First-principles data

compound	symmetry	case	theory	remark	result
HfSiC$_{2}$	R3m	uniaxially strained by +0.75% along [0001]	hybrid DFT (HSE06)	-	theoretical band gap 1.39 eV
Al$_{2}$PSb	P1	-	hybrid DFT (HSE06)	-	configurational energy (I-42d ordering taken as zero) 26.77 meV/atom
SrMoS3	Pm-3m	at 4.5 GPa	DFT (LDA)	-	N(E) within ~0.2 eV of E$_{F}$ 0.464 states/eV per atom
TiMoMn$_{4}$	F-43m	biaxially strained by +0.8% in the (001) plane	DFT-PBEsol	doubtful: the average over energy may be far from the value at the Fermi level itself, and can even change the other way	N(E) within ~0.2 eV of E$_{F}$ 1.603 states/eV per atom